First-principles data

According to ωB97M-V//ωB97X-D3(BJ), the gas-phase dissociative electron attachment e⁻ + MoCpCl(CO)3 → MoCp(CO)3⁻ + Cl (remark: not checked against measurements) has a thermochemical threshold energy at 0 K of 0.86 eV.
According to DFT (r2SCAN), a gallium-on-tin substitution complexed with a fluorine-on-oxygen substitution in rutile SnO$_2$ [#136] (defect charge of 0) has a Bader charge of O (one atom 2.0 Å from the defect's centre) of -1.27 e, a Bader charge of O (mean over 2 atoms 2.2 Å from the defect's centre) of -1.28 e, a Bader charge of O (one atom 2.4 Å from the defect's centre) of -1.28 e, a Bader charge of Sn (one atom 2.6 Å from the defect's centre) of 2.59 e, a Bader charge of Sn (one atom 3.0 Å from the defect's centre) of 2.59 e and a Bader charge of O (mean over 3 atoms 3.1 Å from the defect's centre) of -1.28 e.
According to HSE06 (partly with r2SCAN force constants) + T-matrix and Boltzmann transport, La on Mg's site in MgO [Fm-3m] (charge +1, no free-carrier scattering, 1e20 defects/cm³) (remark: the same calculation in r2SCAN missed its lab check on dopants that give free carriers; the defect's scattering is probably a little low) has a mean phonon-defect scattering rate from the force-constant change alone (2 THz) of 0.34 ns⁻¹, a mean phonon-defect scattering rate from the force-constant change alone (3 THz) of 2.4 ns⁻¹, a mean phonon-defect scattering rate from the force-constant change alone (4 THz) of 10 ns⁻¹, a mean phonon-defect scattering rate from the force-constant change alone (6 THz) of 140 ns⁻¹, a mean phonon-defect scattering rate from the force-constant change alone (8 THz) of 180 ns⁻¹ and a mean phonon-defect scattering rate from the force-constant change alone (12 THz) of 240 ns⁻¹.
At the HSE06 on r2SCAN+rVV10 geometries level, TiO$_2$ (anatase, 8 f.u.) with Ti partially replaced by 1 Ga and 1 P (stress-free, lowest-energy arrangement identified) (remark: the same calculation in r2SCAN+rVV10 missed its lab check; these methods wrongly put other TiO2 phases below rutile) shows an energy relative to the rutile phase of -111.8 meV per formula unit.
At the DFT (r2SCAN) level, tetragonal P42/nmc Hf$_{0.5}$Zr$_{0.5}$O$_2$ co-doped with V on 12.5% of cation sites and N on 6.25% of anion sites (unstressed, disorder represented by a single Hf$_{14}$Zr$_{14}$V$_4$O$_{60}$N$_4$ quasirandom cell) (remark: the same calculation in r2SCAN+rVV10 missed its lab check; the tetragonal cell is distorted, and is tetragonal only on average) shows an energy relative to the polar Pca21 phase of 4.8 meV per formula unit.
According to scalar-relativistic r2SCAN, an isolated pair of neutral Sr and Au atoms (lowest electronic state found, spin-unrestricted) has a net number of unpaired spins (0.8 Å apart) of 1, a net number of unpaired spins (0.9 Å apart) of 1, a net number of unpaired spins (1 Å apart) of 1, a net number of unpaired spins (1.1 Å apart) of 1, a net number of unpaired spins (1.2 Å apart) of 1 and a net number of unpaired spins (1.3 Å apart) of 1.
At the a collision-limit estimate on r2SCAN-D4//PBE0-D3(BJ) level, the gas-phase reaction GeMe3(OCH2CF3) → GeMe3 + OCH2CF3 (remark: not checked against measurements) shows a log10 of an upper bound on the high-pressure rate constant in s⁻¹ (200 °C) of -22.3, a log10 of an upper bound on the high-pressure rate constant in s⁻¹ (300 °C) of -15.0 and a log10 of an upper bound on the high-pressure rate constant in s⁻¹ (400 °C) of -9.8.
At the DFT (r2SCAN) level, a Ga atom (bonded to 5 O; 3.74 Å from the defect) at an O vacancy (charge 0; the missing O was bonded to 2 In and 1 Ga; nearest metals Ga at 1.2 Å, In at 1.8 Å, In at 2.6 Å, Ga at 3.3 Å and Zn at 3.6 Å) in InGaZnO$_4$ (amorphous, low density, 5.53 g/cm³) (remark: such values missed their lab check; a learned potential made the glass; the sign means little, as η is near 1) shows a quadrupole coupling C_Q of ⁷¹Ga of 7.4 MHz and a field-gradient asymmetry η of 0.91.
According to ωB97M-V//ωB97X-D3(BJ), the reaction VOBr$_3$(g) + e⁻ → VBr$_3$⁻(g) + O(g) (remark: not checked against measurements; unsure, as CCSD(T) disagrees) has a thermochemical threshold energy at 0 K of 1.75 eV.
At the PBE0-D3(BJ)//ωB97X-D3(BJ) level, the gas-phase ion-pair formation e⁻ + Hnacnac → CH3NHCCHC(CH3)NCH3⁺ + CH3⁻ + e⁻ (parent molecule: N,N'-dimethyl-2,4-pentanediimine (enamine)) (remark: not checked against measurements) shows a thermochemical threshold energy at 0 K of 10.25 eV.
According to transition-state theory with Eckart tunneling on r2SCAN-D4//ωB97X-D3(BJ), the gas-phase conversion of MoO$_2$F$_2$ to MoO$_2$(SiH$_3$)F via silylation by SiH$_4$ with release of HF (remark: not checked against measurements) has a log10 of the rate constant in cm³ molecule⁻¹ s⁻¹ (100 °C, high-pressure limit) of -34.3, a log10 of the rate constant in cm³ molecule⁻¹ s⁻¹ (200 °C, high-pressure limit) of -29.7, a log10 of the rate constant in cm³ molecule⁻¹ s⁻¹ (300 °C, high-pressure limit) of -26.7 and a log10 of the rate constant in cm³ molecule⁻¹ s⁻¹ (400 °C, high-pressure limit) of -24.5.
At the rev-vdW-DF2 level, an C atom at an interstitial site inside a suspended 1T-PtSe$_2$ monolayer (remark: the same atoms are lower as another defect; such values missed their lab check) shows a transition level above valence band (+1/0) of 0.21 eV, a transition level below conduction band (+1/0) of 1.09 eV, a transition level relative to the vacuum level (+1/0) of -5.65 eV, a transition level above valence band (0/-1) of 1.25 eV, a transition level below conduction band (0/-1) of 0.05 eV and a transition level relative to the vacuum level (0/-1) of -4.61 eV.
At the optB88-vdW//rev-vdW-DF2 level, the surface reaction CH$_3$NC(CH$_2$)NCH$_2$_ads → CH$_3$NCCH$_2$_ads + CH$_2$N_ads on NiSi$_2$(111), Si termination (remark: not checked against measurements) shows a reaction energy (each species adsorbed separately) of 0.37 eV.
According to ωB97M-V/SMD//B3LYP-D4 with no outer waters and a literature proton hydration energy, the complexation equilibrium [Zr(OH)$_4$(H$_2$O)$_2$] + H⁺ + Cl⁻ ⇌ [ZrCl(OH)$_3$(H$_2$O)$_2$] + H$_2$O in aqueous medium (remark: not checked against measurements, and ωB97M-V/SMD's mean absolute error on binding constants is 8.1 log units) has a log10 of the equilibrium constant at 25 °C of 9.5 and a standard Gibbs energy of reaction at 25 °C of -54.4 kJ/mol.
According to PBE0-D3(BJ), gaseous SiMe3(hmds) (hmds: bis(trimethylsilyl)amido) has a Si-C distance (centre to ligand) of 1.877 Å, a Si-N distance (centre to ligand) of 1.753 Å, an intrinsic atomic orbital charge on the central Si of 1.27 e and a Bader charge on the central Si of 2.92 e.
According to harmonic transition-state theory on r2SCAN+rVV10//rev-vdW-DF2, H transfer from CH$_3$OH* to Me-amd* to form HMe-amd* and CH$_3$O* on Ru(10$\bar{1}$5) (HMe-amd: N,N'-dimethylacetamidine, Me-amd: N,N'-dimethylacetamidinate) (remark: the same calculation in rev-vdW-DF2 missed its lab check on barriers; no saddle, as the path falls straight to the products) has a log10 of the forward rate constant in s⁻¹ (200 °C, per site at unit coverages) of 8.0, a log10 of the forward rate constant in s⁻¹ (300 °C, per site at unit coverages) of 8.6, a log10 of the forward rate constant in s⁻¹ (400 °C, per site at unit coverages) of 9.1 and a log10 of the backward rate constant in s⁻¹ (300 °C, per site at unit coverages) of 7.0.
At the ωB97M-V//ωB97X-D3(BJ) level, the gas-phase reaction Ta((CH$_3$)$_3$CN)(N(CH$_3$)$_2$)3 + CH$_3$OH → Ta((CH$_3$)$_3$CNH)(N(CH$_3$)$_2$)3(CH$_3$O) shows a Eckart tunneling factor at the highest transition state (100 °C) of 1.3, a Eckart tunneling factor at the highest transition state (200 °C) of 1.2, a Eckart tunneling factor at the highest transition state (300 °C) of 1.1 and a Eckart tunneling factor at the highest transition state (400 °C) of 1.1.
At the ωB97M-V/C-PCM//B3LYP-D4 level, HCl-mediated W–O bond scission in the WO$_3$ model cluster WO$_2$(OH)-OWO$_2$OH in water (3 more waters included explicitly, 1 mol dm⁻³ etchant with its components already associated, metal first takes up the new ligand) (remark: this method missed its lab check; includes the metal's uptake of water; the metal may hold too few waters; forms with a further bridge, which can be much lower, were left out) shows a Gibbs energy of the reactant complex relative to the separated reactants (25 °C) of -24.8 kJ/mol, a Gibbs energy of the first transition state relative to the separated reactants (W-Cl forms, 25 °C) of -51.7 kJ/mol, a Gibbs energy of the first intermediate relative to the separated reactants (with the bond whole and a new group other than water on the metal, 25 °C) of -61.5 kJ/mol, a Gibbs energy of the second transition state relative to the separated reactants (H transfer, 25 °C) of -23.7 kJ/mol, a Gibbs energy of the second intermediate relative to the separated reactants (with the bond whole and a new group other than water on the metal, 25 °C) of -42.8 kJ/mol and a Gibbs energy of the product complex relative to the separated reactants (25 °C) of -0.6 kJ/mol.
At the one-shot HSE06 on r2SCAN+rVV10 orbitals and geometries level, a wurtzite GaN (10$\bar{1}$0) slab model (space group P63mc, 6 cation layers, no substrate) ((2×1) surface cell of 33 Å², 3 H$_2$O adsorbed per side) (remark: not checked against measurements) shows an energy relative to the bulk wurtzite (P63mc) phase and free H2O at 0 K of -134.8 meV per cation.
At the HSE06 on r2SCAN geometries level, a Ga atom (neighbours O at 1.85, 1.86 and 1.92 Å; nearest metal Ga at 3.12 Å; 1.73 Å from the defect) with the most spin in its sphere at an O vacancy (charge +1; the missing O was bonded to 1 Ga and 2 Zn; nearest metals Ga at 1.7 Å, Zn at 1.9 Å, Zn at 2.3 Å, Zn at 3.3 Å and Zn at 3.6 Å) in amorphous gallium zinc oxide with an atomic Ga:Zn ratio of 1:5 (remark: a learned potential made the glass; the structure isn't a minimum in HSE06; this form is never the stable one in HSE06) shows a net s spin on the atom (in its PAW sphere) of 0.095 electrons, a net p spin on the atom (in its PAW sphere) of 0.108 electrons and a net d spin on the atom (in its PAW sphere) of 0.008 electrons.
According to DD-r2SCAN, a single vacancy in cubic diamond (C) (spin state with total moment 1 μB for defect charge +1 and 0 μB for defect charge 0) (remark: the spin is unsure; may be a broken-symmetry spin state; such barriers missed their lab check, and real ones can be far lower) has a classical capture barrier from the configuration-coordinate curves (hole capture at charge 0) of 0.73 eV and a Marcus capture barrier (hole capture at charge 0) of 0.74 eV.
According to DFT (r2SCAN), a Ge dangling bond (backed by three Ge) with added H near the interface of nitrided GeO2 on Ge(001) (z = 0.9 Å into Ge, with z = 0 at interface 2) (remark: one site in one model; a lower structure may be missing; not checked against measurements) has a passivation reaction energy (negative if exothermic) exchanging atoms with H2 molecules (Fermi level at mid-gap of Ge) of -0.31 eV.
According to harmonic transition-state theory on r2SCAN+rVV10//rev-vdW-DF2, the reaction IrCp(CO)* → Ir(CO)* + (Cp)* on Si-terminated IrSi(011) (axes b < a < c) (remark: the same calculation in rev-vdW-DF2 missed its lab check on barriers) has a log10 of the forward rate constant in s⁻¹ (200 °C) of 11.0, a log10 of the forward rate constant in s⁻¹ (300 °C) of 11.3, a log10 of the forward rate constant in s⁻¹ (400 °C) of 11.6 and a log10 of the backward rate constant in s⁻¹ (300 °C, per site at unit coverages) of 9.2.
At the B2GP-PLYP-D3(BJ)//ωB97X-D3(BJ) level, the reaction Sn(NH$_2$)$_3$(g) + e⁻ → Sn(NH$_2$)$_2$⁺(g) + NH$_2$⁻(g) + e⁻ (remark: not checked against measurements) shows a thermochemical threshold energy at 0 K of 8.95 eV.